At the rev-vdW-DF2 level, the sublimation of solid Ta2I10 to gaseous Ta2I10 (molecular crystal, space group P-1, 1 formula unit per primitive cell, hypothetical packing copied from the Nb analogue) (remark: this method missed its lab check on differences between like compounds; probably too high, as the crystal has no thermal expansion or disorder; the crystal's vibrations may need more k-points) shows a sublimation entropy at 298 K and 1 bar of 226 J/(mol K).